Computed values

Formula	Symmetry	Functional	Result
Fe2(C2O4)(HPO4)2·2H2O	P-1	r²SCAN+U+rVV10	average Fe Bader charge 2.04 e; average H Bader charge 0.65 e; average C Bader charge 1.76 e; average P Bader charge 3.90 e; average O Bader charge -1.38 e
KHgSbTe3	Cmc21	r²SCAN+rVV10	average K Bader charge 0.81 e; average Hg Bader charge 0.06 e; average Sb Bader charge 0.68 e; average Te Bader charge -0.52 e
Pt9CoSc2	#123	r2SCAN	average Sc Bader charge 1.72 e; average Co Bader charge 0.80 e; average Pt Bader charge -0.47 e
Zn5Mg2	#72	r2SCAN	average Mg Bader charge 1.55 e; average Zn Bader charge -0.62 e
Mg2SrBa3Te2O12	#160	r2SCAN	average Ba Bader charge 1.58 e; average Sr Bader charge 1.65 e; average Mg Bader charge 1.78 e; average Te Bader charge 3.42 e; average O Bader charge -1.40 e
AuHfGe2	#129	r2SCAN	average Hf Bader charge 1.59 e; average Au Bader charge -0.52 e; average Ge Bader charge -0.54 e
In5Ni2Ba	#71	r2SCAN	average Ba Bader charge 1.23 e; average Ni Bader charge -0.61 e; average In Bader charge 0.00 e
BaSrSb	P4/nmm	r²SCAN+rVV10	average Ba Bader charge 1.16 e; average Sb Bader charge -2.04 e
Li4Ge3SiO10	#1	r2SCAN	average Li Bader charge 0.90 e; average Ge Bader charge 2.50 e; average Si Bader charge 3.32 e; average O Bader charge -1.44 e
Ga3Y	#166	r2SCAN	average Y Bader charge 1.54 e; average Ga Bader charge -0.51 e
NbMo2Ge6	C222	r2SCAN	average Nb Bader charge 0.95 e; average Mo Bader charge 0.41 e; average Ge Bader charge -0.30 e
UO2(C2O4)·3H2O	P21/c	r²SCAN+rVV10	average U Bader charge 3.11 e; average H Bader charge 0.64 e; average C Bader charge 1.77 e; average O Bader charge -1.17 e
FeLa4Si	#2	r2SCAN	average La Bader charge 0.79 e; average Fe Bader charge -1.26 e; average Si Bader charge -1.90 e
Sc4NiC2	Cmcm	r2SCAN	average Sc Bader charge 1.59 e; average Ni Bader charge -1.88 e; average C Bader charge -2.23 e
cobalt(III) phosphate	#14	r²SCAN+U	average Co Bader charge 1.80 e; average P Bader charge 3.89 e; average O Bader charge -1.42 e
Ga4Pt5Pd4	#87	r2SCAN	average Pd Bader charge -0.21 e; average Pt Bader charge -0.51 e; average Ga Bader charge 0.85 e